First-principles data

[r2SCAN with semicore states] a-GaZnO (Ga:Zn = 2:1), Ga atom (bonded to 4 O at 1.81 to 1.90 Å) (the lower in coupling of 2 such), melt-quench model no. 8, without defects (remark: such values missed their lab check; a learned potential made the glass): quadrupole coupling C_Q of ⁷¹Ga = -9.8 MHz
[LAK on r2SCAN geometries] a-GaZnO (Ga:Zn = 5:1), Ga atom (bonded to 5 O at 1.85 to 2.06 Å), melt-quench model no. 3, without defects (remark: such values missed their lab check; a learned potential made the glass; the sign means little, as η is near 1): quadrupole coupling C_Q of ⁷¹Ga = -13.5 MHz